{"compound": "Co3ZnN", "space_group": "Pm-3m", "method": "GGA-PBEsol", "total magnetic moment per atom [Bohr magnetons per atom]": 0.57}